First-principles data

formula	space group	system	theory	remark	result
Co2Sb3(11-20) slab	R-3c, No. 167	9.6 Å thin film	PBEsol	-	computed band gap 0.00 eV
C4CrHf2Ti	C2/m, No. 12	-	PBEsol	-	longitudinal speed of sound in a polycrystal 7.063 km/s; transverse speed of sound in a polycrystal 4.272 km/s; elastic Debye temperature 639.1 K
Ge2KRb3Zn2	Pm, No. 6	Cs substituting for Rb (site 3 of 3), substitution level 1/12	PBEsol	-	computed widest gap near the Fermi level 0.436 eV; computed gap between filled and empty levels 0.436 eV
Ba3V4O13	C2/c	Br substituting for O (site 1 of 7), 1 in 26	DSH	doubtful	computed widest gap near the Fermi level 2.914 eV
Mg2Rh(110) slab	Cmcm, No. 63	12.4 Å thin film	vdW-DF3-opt1	-	work function 3.79 eV
SSe4Sn6	C2, No. 5	-	r2SCAN	doubtful: the cell and its end members may not have kept one structure	energy of mixing from Sn6S5 and Sn6Se5 in the C2/m structure -2.125 meV/atom
HfInIr(10-10) slab	P-62m, No. 189	8.8 Å thin film	HSE06	-	work function 4.16 eV
CoFe2Ni4	R3m, No. 160	-	PET-OMat-S (machine-learned potential)	-	volume 11.0 Å³/atom
Co2Cu3Al2	R3m	(11-20) surface, 3.9 Å film	EAM (force field)	-	surface energy 1.71 J/m2
MoSe2Te2W	Cm, No. 8	2D sheet, number of layers: 2	optB88-vdW	-	hole mass (harmonic mean over directions) 0.556 m_e
AgCl6Li2Mn	P1, No. 1	neutral interstitial Cl, simulation box of 30 atoms	r2SCAN	-	computed widest gap near the Fermi level 0.884 eV; computed gap between filled and empty levels 0.046 eV
Ge6TeSe5	Cm	-	LAK	-	computed band gap 0.64 eV
Ti3C2Si	P63/mmc	Pd substituting for Si, 1 in 8	r2SCAN+rVV10	-	substitution energy 0.79 eV
CoGaRuTa(110) slab	F-43m, No. 216	8.5 Å thin film	PBEsol	-	density of states within about 0.2 eV of the Fermi level 0.556 states/eV per atom; largest spin moment on one atom 0.000 μB
Ca3Pd2	R-3	neutral Pd-on-Ca antisite (10-fold site), 30-atom cell	r2SCAN	-	mean outward shift of the defect site's first shell of neighbours -0.115 Å; largest shift of a host atom 0.203 Å
Hg2MgSSeTe	Cm, No. 8	-	r2SCAN	-	energy of formation -0.60 eV/atom
CdO7Zn6	C2, No. 5	neutral interstitial H atom, pure-element reservoirs, 28-atom supercell	SevenNet-0+D3(BJ) (machine-learned potential)	-	defect formation energy 0.53 eV
beta-Co2O7P2(110) slab	-	5.0 Å thin film	r2SCAN+rVV10	-	electron affinity 4.96 eV
CsNa2S4Ta(100) slab	I-42m, No. 121	7.2 Å thin film	r2SCAN	-	electron affinity 2.98 eV
BrCl5Cs2Ge(100) slab	I4mm, No. 107	7.3 Å thin film	HSE06	-	computed band gap 3.51 eV
FeGaInO4	Imma, No. 74	-	TM	-	density of states within about 0.4 eV of the Fermi level 0.139 states/eV per atom; spin polarisation near the Fermi level -18.58 %; largest spin moment on one atom 0.026 μB
SbY2(101) slab	P4/nmm, No. 129	11.7 Å thin film	PBEsol	-	work function 2.85 eV
Mo2Ta3(110) slab	I4/mmm, No. 139	9.1 Å thin film	EAM (force field)	-	surface energy 2.10 J/m2
CdHgSeTe	P3m1, No. 156	Cl substituting for Se (site 1 of 3), substitution level 1/9	r2SCAN	-	lattice constant a 4.542 Å; lattice constant c 21.99 Å; mean distance from the doped site to its 4 nearest neighbours 2.985 Å; change in volume per atom 1.554 %